compound & space group & system & theory & remark & result \\
\hline
gaseous SbEt3⁺ & - & doublet, cation of: triethylantimony & ωB97X-D3(BJ) & - & Sb-C distance (center to ligand) 2.118 Å; smallest C-Sb-C angle 108 degrees; largest C-Sb-C angle 109 degrees \\
diamond cubic Si & Fd-3m & interstitial Mg, charge +2, no free-carrier scattering, 1e20 defects/cm³ & PBEsol (partly with r2SCAN force constants) + T-matrix and Boltzmann transport & the same calculation in r2SCAN missed its lab check on dopants that give free carriers & lattice thermal conductivity at 200 K 156 W/(m K); lattice thermal conductivity at 400 K 70.2 W/(m K); lattice thermal conductivity at 600 K 45.8 W/(m K) \\
pair of neutral H and S atoms in vacuum & - & lowest electronic state found, relative to the separate atoms & scalar-relativistic LDA & not checked against measurements & interaction energy (0.25 Å apart) 268.9 eV; interaction energy (0.3 Å apart) 190.6 eV; interaction energy (0.35 Å apart) 140.4 eV; interaction energy (0.4 Å apart) 105.4 eV; interaction energy (0.45 Å apart) 79.48 eV; interaction energy (0.5 Å apart) 59.80 eV \\
W(110) (clean surface) & - & full inhibitor layer of acetone (bound by acetone → C3H5O* + ½ H2), 1.48 nm² cell, 4.7 molecules per nm² & r2SCAN+rVV10 & - & diameter of the widest opening once the most weakly held molecule is removed 3.5 Å; fraction of the surface covered by the molecules' van der Waals spheres 0.95; diameter of the widest opening 1.5 Å; mean height of the molecules' top atoms above the surface 4.3 Å \\
gas-phase reaction Pt(MeCp)(CH3)3 → Pt(CH3)3 + MeCp & - & - & a collision-limit estimate on r2SCAN-D4//PBE0-D3(BJ) with Lindemann falloff & not checked against measurements & log10 of an upper bound on the rate constant in s⁻¹ (300 °C, in 100 Pa of N2) -3.7 \\
amorphous-phase InGaZnO$_{4}$ & - & Ga atom (bonded to 4 O; 2.96 Å from the defect) at an O vacancy (charge +2; the missing O was bonded to 2 In and 1 Zn; nearest metals In at 2.2 Å, Ga at 2.4 Å, Zn at 2.7 Å, Ga at 3.0 Å and In at 3.0 Å) & LAK on r2SCAN geometries & such values missed their lab check; a learned potential made the glass & quadrupole coupling C_Q of ⁷¹Ga 7.2 MHz \\
step SiH$_{4}$* + Br* → SiH$_{3}$* + HBr* on NbSi$_{2}$(10-12) with Si termination & - & - & harmonic transition-state theory on RPBE//rev-vdW-DF2 & the surface itself rearranges; a lower path, on which other bonds change too, may exist; only an estimate, as no saddle converged & log10 of the forward rate constant in s⁻¹ (200 °C, per site at unit coverages) -4.2; log10 of the forward rate constant in s⁻¹ (300 °C, per site at unit coverages) -1.1; log10 of the forward rate constant in s⁻¹ (400 °C, per site at unit coverages) 1.1; log10 of the backward rate constant in s⁻¹ (300 °C, per site at unit coverages) 6.2 \\
an isolated pair of neutral La and W atoms & - & lowest electronic state found, relative to the separate atoms & scalar-relativistic PBE0 & not checked against measurements & interaction energy (0.4 Å apart) 8746.3 eV; interaction energy (0.45 Å apart) 6049.8 eV; interaction energy (0.5 Å apart) 4334.8 eV; interaction energy (0.6 Å apart) 2375.8 eV; interaction energy (0.7 Å apart) 1357.7 eV; interaction energy (0.8 Å apart) 803.4 eV \\
gaseous AsEt & - & name: ethylarsenic & CCSD(T)//ωB97X-D3(BJ) & not checked against measurements & vertical ionization energy 8.57 eV; vertical electron affinity 0.73 eV; adiabatic electron affinity 0.81 eV; anion vertical detachment energy 0.79 eV \\
HBr on the bare copper (111) surface & - & coverage 1.14 per nm², intact & RPBE & the same calculation in r2SCAN+rVV10 missed its lab check; at best metastable, as a reacted form is lower in r2SCAN+rVV10 & adsorption energy (negative if bound) -0.02 eV \\
HfZrO4 & Pc & Al on Zr's site, polar orthorhombic phase, Hf and Zr in alternate (001) planes, charge -1, atom: O with 1 Zr at 2.02 Å and 2 Hf at 2.02 to 2.12 Å, 2.8 Å from the defect & HSE06 ΔSCF on r2SCAN geometries & such values missed their lab check & core-level O 1s binding-energy shift (relative to the same site in the perfect crystal) -0.72 eV; core-level O 1s binding-energy shift (relative to the mean over O's sites in the perfect crystal) -0.49 eV \\
pristine (100) surface of TiN & - & reaction [C6H13S]* + MoO2Cl2 → Cl* + [C6H13S]MoO2Cl at a full inhibitor layer of hexanethiol (bound by HexSH → C6H13S* + ½ H2; 5.6 per nm²), less one molecule per cell,, 1.78 nm² cell & r2SCAN+rVV10 & not checked against measurements; its electronic state is in doubt & reaction energy (from the separated reactants to the adsorbed products) -1.16 eV \\
gas-phase reaction ZrCl3(O2CH) → ZrCl3 + O2CH & - & - & a collision-limit estimate on ωB97M(2)//PBE0-D3(BJ) & not checked against measurements & log10 of an upper bound on the high-pressure rate constant in s⁻¹ (200 °C) -37.6; log10 of an upper bound on the high-pressure rate constant in s⁻¹ (300 °C) -27.8; log10 of an upper bound on the high-pressure rate constant in s⁻¹ (400 °C) -20.9 \\
H$_{2}$SO$_{5}$-induced Si–C bond oxidation in aqueous medium for a cluster mimicking low-k SiOC:H (SiF$_{3}$-CH$_{3}$) & - & 3 further explicit waters, etchant at 1 mol/L, its parts already together, multistep oxidation & r2SCAN-D4/SMD//B3LYP-D4 & this method missed its lab check & Gibbs energy of the reactant complex relative to the separated reactants (25 °C) 26.2 kJ/mol; Gibbs energy of the intermediate relative to the separated reactants (adduct, 25 °C) 73.2 kJ/mol; Gibbs energy of the second transition state relative to the separated reactants (C-O forms, Si-C breaks, O-O breaks and H transfer, 25 °C) 97.6 kJ/mol; Gibbs energy of the product complex relative to the separated reactants (25 °C) -288.6 kJ/mol \\
beta-Si$_{3}$N$_{4}$ & P6$_{3}$/m & C replacing Si, charge +1, spin 1/2, about Cs symmetry, nucleus: Si with 4 N at 1.73 Å, 1.73 Å from the atom with the most spin & HSE06 hybrid DFT & - & net spin on the atom (in its Voronoi cell) 0.007 electrons; net s spin on the atom (in its PAW sphere) -0.004 electrons; net p spin on the atom (in its PAW sphere) -0.007 electrons; net d spin on the atom (in its PAW sphere) 0.009 electrons \\
bare, unpassivated (110) RuAl & - & surface Ru atom (bonded to H, 6 Al and 4 Ru, and to S of the adsorbate; 0.1 Å above the adsorbate-free surface's top heavy atom; one of 2 alike) beside reacted H2S (split into S (on Al and Ru) and 2 × H (on Ru)), coverage 1.00 per nm² & RPBE ΔSCF on r2SCAN+rVV10 geometries & its lab check passed, but had no case like this; other products may be lower & core-level Ru 3d5/2 binding-energy shift (relative to the substrate's own line) 0.43 eV \\
OH-terminated amorphous SiO$_{2}$ (4.1 OH nm⁻²) & - & reaction O-H* + SiHCl3 → O-SiHCl2* + HCl, 1.45 nm² cell & r2SCAN+rVV10 & not checked against measurements; one patch of a glass that a learned potential made; the reference surface relaxed to a lower form; the slab has a lower form & reaction energy (from the separated reactants to the adsorbed products) -0.73 eV; reaction energy (from the separated reactants to the separated products) -0.29 eV; desorption energy of the gaseous product 0.44 eV \\
polar orthorhombic (Pca21) HfO2 with Zr on 25% of the cation sites, with the dopants filling adjacent cation planes in turn, normal to the polar phase's a axis & - & stress-free, Hf24Zr8O64 cell, lowest unconstrained path found for polarization reversal in 32 formula units & DFT (PBEsol) & not checked against measurements & switching barrier 56.8 meV per formula unit \\
layered perovskite Sr$_{2}$TiO$_{4}$ (Ruddlesden-Popper) with 2 La and 2 Na in place of Sr for every 4 formula units & - & lowest arrangement found, stress-free, space group Cmm2, the ideal Ruddlesden-Popper cell's axes a ≤ b & PBEsol on r2SCAN+rVV10 geometries & not checked against measurements & mean Born effective charge of O along a -2.85 e; mean Born effective charge of O along b -2.86 e; mean Born effective charge of O along c -2.51 e \\
tetragonal Pb$_{2}$Pt & I4/mcm & r2SCAN structure & LAK & - & product ρλ of resistivity and mean free path (constant mean free path, along a) 11.9 ×10⁻¹⁶ Ω m²; product ρλ of resistivity and mean free path (constant mean free path, along c) 20.7 ×10⁻¹⁶ Ω m²; product ρλ of resistivity and mean free path (constant mean free path, from the conductivity's mean over directions) 13.9 ×10⁻¹⁶ Ω m² \\
aqueous conversion of [Ru(C7H4O3)(H2O)4]⁺ (octahedral, doublet, ligand bound by 1 carboxyl O and 1 phenolic O) to [Ru(C7H5O3)(OH)(H2O)3]⁺ (octahedral, doublet, ligand bound by 1 carboxyl O and 1 phenolic O, protonated at carboxyl O) & - & balanced by liquid water; ligand, in any protonation state: salicylate & PBE0-D3(BJ)/SMD//B3LYP-D4 with no outer waters & not checked against measurements & standard Gibbs energy change at 25 °C 9.1 kJ/mol \\
the aqueous reaction SiHF3 + H2O2 → H2O + SiF3(OH) & - & undissociated molecules at 1 mol/L in pure water, no explicit solvent & LC-ωPBE-D3(BJ)/SMD//B3LYP-D4 & checked against only a few measurements & Gibbs energy of reaction at 25 °C -442.9 kJ/mol \\
reaction chain-C6* → 2 CCC* on Si-terminated tetragonal MoSi2(112) & - & chain-C6: a chain of bare carbon atoms & harmonic transition-state theory on rev-vdW-DF2 & this method missed its lab check on barriers; the surface itself rearranges & log10 of the backward rate constant in s⁻¹ (300 °C, per site at unit coverages) -5.6 \\
regular germanium-germanium bond close to the Ge(001)/nitrided GeO$_{2}$ interface & - & 1.1 Å into the Ge from interface 2, total charge 0, reaction: among the atoms of Ge-Ge + H2O, a step that breaks Ge-Ge and O-H and forms Ge-H and Ge-H & r2SCAN+rVV10 & one path at one site in one model; a more direct path may be much lower; not checked against measurements & energy of the transition state relative to the neutral site alone and H2O in the gas 1.79 eV \\